Task: estimate the r2SCAN meta-GGA result for the 24 Ga atoms in amorphous InGaO_x (In/Ga = 2/1) (defect-free, melt-quenched sample 2) (remark: not checked against measurements; a learned potential made the glass).
Answer: standard deviation of the initial-state Ga 1s core-level shift across atoms 0.20 eV, lowest Ga 1s core-electron binding energy (CEBE) shift from the site average in the initial-state picture -0.34 eV and max. initial-state Ga 1s BE shift (vs. the mean of these Ga atoms) 0.43 eV